{"compound": "triclinic CoNi7Si8", "space_group": "P-1, No. 2", "method": "r²SCAN+rVV10", "formation energy from the elements [eV atom⁻¹]": -0.49}
{"compound": "hexagonal HfNbNi6", "space_group": "P-6m2, No. 187", "method": "r²SCAN", "formation energy from the elements [eV atom⁻¹]": -0.37}
{"compound": "EuGd2BeO5", "space_group": "Pnma", "method": "r²SCAN", "formation energy from the elements [eV atom⁻¹]": -3.32}
{"compound": "triclinic Na4Ge2Te5", "space_group": "P-1, No. 2", "method": "r²SCAN+rVV10", "formation energy from the elements [eV atom⁻¹]": -0.71}
{"compound": "tetragonal Li2ScIn2", "space_group": "I4/mmm, No. 139", "method": "r²SCAN", "formation energy from the elements [eV atom⁻¹]": -0.41}
{"compound": "rhombohedral Cu3TaTeS3", "space_group": "R3m, No. 160", "method": "HSE06", "formation energy from the elements [eV atom⁻¹]": -0.67}
{"compound": "Zr4NiN2", "space_group": "Cmcm", "method": "r²SCAN", "formation energy from the elements [eV atom⁻¹]": -1.31}
{"compound": "triclinic Ag2CuPO4", "space_group": "P1, No. 1", "method": "HSE06", "formation energy from the elements [eV atom⁻¹]": -1.19}
{"compound": "orthorhombic SrCaAl4O8", "space_group": "Imm2, No. 44", "method": "r²SCAN", "formation energy from the elements [eV atom⁻¹]": -3.32}
{"compound": "cubic ErTl7", "space_group": "Fm-3m, No. 225", "method": "r²SCAN+rVV10", "formation energy from the elements [eV atom⁻¹]": -0.12}
{"compound": "hexagonal Al4GeC4", "space_group": "P63mc, No. 186", "method": "r²SCAN+rVV10", "formation energy from the elements [eV atom⁻¹]": -0.06}
{"compound": "monoclinic Pb3Fe10SnO20", "space_group": "C2/m, No. 12", "method": "r²SCAN+U", "formation energy from the elements [eV atom⁻¹]": -1.62}